Computed values

Within RPBE, tetragonal diplatinum silicide (slab: large) (remark: −1.22 eV on another face) is found to have an energy of adsorption of OH (GGA-RPBE) of -0.16 eV.